Computed values

the strontium tin oxide SrSnO3 (P21/m, no. 11) was studied in r²SCAN, where its elastic stiffness C46 equals 1.2 GPa.
the Ti-Pd-Zn compound Ti2Pd9Zn (P4/mmm, no. 123) was studied in r²SCAN, where its mean Ti Bader volume equals 9.5 Å3, its mean Pd Bader volume equals 16.2 Å3 and its mean Zn Bader volume equals 11.6 Å3.
Within r2SCAN+rVV10, the calcium mercury uranium bromide CaHgUBr6 (P-31c, no. 163) is found to have a DOS effective mass m_d* of the conduction band of 9.3 mₑ, a conduction-band effective DOS at 300 K of 7.2e+20 cm^-3, a ΔE to next CB (same spin) of 0.00 eV, an energy separation to the opposite-spin conduction band minimum of 0.90 eV, a hole effective mass of 1.2 mₑ and a DOS effective mass m*_DOS (holes) of 0.70 mₑ.
MnCmO4 (I41/amd, no. 141) was studied in r2SCAN+U, where its E_form equals -2.41 eV per atom.
Within r²SCAN, the hafnium manganese germanide HfMnGe (P4/nmm, no. 129) (remark: metallic, and in good metals electrons carry most of the heat) is found to have a Pugh's ductility index (B/G) of 1.00, a longitudinal elastic wave velocity (v_l) of 4.33 km/s, a shear-wave speed c_s of 2.83 km/s, a mean acoustic wave velocity of 3.11 km/s, a Debye temperature of 361 K and a minimal lattice thermal conductivity (k_min) of 0.85 W/m·K.
the Ca-Mg-Ga compound CaMg2Ga6 (P6/mmm, no. 191) was studied in r²SCAN, where its E_form equals -0.23 eV per atom.
Within r2SCAN+rVV10, Tl3CeNp2S6 (C2/m) is found to have a mean atomic volume of 27.4 Å^3/atom.
the V-W-Al compound VW2Al (Ama2, no. 40) was studied in r²SCAN, where its mean V Bader volume equals 10.8 Å3, its mean W Bader volume equals 20.3 Å3 and its mean Al Bader volume equals 7.6 Å3.
Y2Cu2Ga (C2/c) was studied in r²SCAN, where its per-atom electron population of the occupied Y(4d) states equals 2.1, its centre of gravity of the occupied Y 4d states with respect to the Fermi energy equals -2.11 eV, its per-atom electron population of the occupied Cu(3d) states equals 9.7, its centre of gravity of the occupied Cu 3d states with respect to the Fermi energy equals -3.42 eV, its per-atom electron population of the occupied Ga(4s) states equals 1.2 and its centre of gravity of the occupied Ga 4s states with respect to the Fermi energy equals -6.63 eV.
Within r2SCAN+rVV10, Br12Ge3InRb4 (Im-3m, no. 229) is found to have a per-atom electron population of the occupied Rb(4p) states of 6.0, a centre of gravity of the occupied Rb 4p states with respect to the Fermi energy of -11.82 eV, a per-atom electron population of the occupied In(5s) states of 1.3, a centre of gravity of the occupied In 5s states with respect to the Fermi energy of -4.87 eV, a per-atom electron population of the occupied In(5p) states of 1.4 and a per-atom electron population of the occupied Ge(4s) states of 1.9.
the Ba-Mg-Au-Sn compound BaMg2Au2Sn2 (R-3m, no. 166) was studied in r²SCAN, where its colour parameter L* equals 73, its a* value equals -1, its CIE 1976 b* coordinate equals -5 and its CIELAB chroma C* equals 5.
KSbO3 (R-3) was studied in r2SCAN shifted to the HSE06 gap, where its n_⊥c (λ = 589 nm) equals 1.78 and its n_c(589 nm) equals 1.74.